Simulation summary

[PBE] Ta2Si (I4/mcm), (1 0 1)-oriented surface, 3.9 Å film: surface energy per unit area = 2.4 J/m²
[PET-OMat-S (machine-learned potential)] Mg3Zn2CdTe6 (P31m): formation energy per atom = -0.7 eV/atom
[SCAN] CsI (Fm-3m), (1 1 0)-oriented surface, 8.1 Å film: ionization potential (IP) = 5.2 eV; vs experimental value: CsI (Pm-3m): ionisation energy 6.45 eV (photoelectric threshold)
[MACE-MPA-0+D3(BJ) (machine-learned potential)] HfZrGe2O8 (I-4m2): VRH shear modulus G = 78.85 GPa, VRH-averaged elastic modulus E = 209.6 GPa, C11 = 352.3 GPa, C12 = 80.69 GPa, C13 = 142.3 GPa, C33 = 426.6 GPa
[LDA] Cd2TeSe (C222), neutral Cd-on-Te antisite, under -3.6% of biaxial strain in the (110) plane ({100} on the underlying cubic axes), 32-atom cell, from the pure elements (remark: doubtful: it includes the strain energy of another functional's geometry): defect formation enthalpy ΔHf = 2.6 eV
[HSEsol] Cd3Zn2S5 (Cm), (0 1 0)-oriented surface, 4.0 Å film: EA = 3.4 eV
[PBE] CaMgF4 (Cmmm), (010) surface, 3.6 Å film: ionization potential (IP) = 6.8 eV
[optB88-vdW] Ge3Si7 (Imm2): calculated widest gap in the density of states around EF = 0.580 eV, calculated energy separation between the highest filled and lowest empty states = 0.580 eV; vs experimental value: Si0.70Ge0.30 (alloy, amorphous): optical gap 1.5 eV (film, hydrogenated (a-Si1-xGex:H))
[PBE+rVV10L] VWSi4 (Cmmm), (010) surface, 11.7 Å film: electronic DOS in a window of about ±0.2 eV centered on the Fermi energy = 0.590 states/eV per atom
[LDA] LiNbO3-type MgSiO3, (11-20)-oriented surface, 9.8 Å film: EA = 3.6 eV
[r2SCAN] Li6O2ClBr (P4/mmm), Mn-on-Li substitution (site 2 of 3), 1 in 18: substitution energy = 2.9 eV
[PET-OMat-S (machine-learned potential)] famatinite Cu3SbS4, As-on-Sb substitution, 1 in 4: substitution energy = 0.2 eV
[PW91] ScAlN2 (P4/mmm): mean atomic volume = 10 Å^3/atom
[HSE06@PBE] InSe (R3m): calculated minimum direct energy gap = 0.888 eV; vs experimental value: smallest direct gap 1.35 eV (rhombohedral)
[r2SCAN] InS (Pnnm), (0 1 0)-oriented surface, 5.3 Å film: vacuum work function = 4.8 eV
[PBEsol] MoPt2-type VPt2: electronic DOS in a window of about ±0.2 eV centered on the Fermi energy = 0.716 states/eV per atom, ⟨vF⟩ = 4.464 10⁵ m/s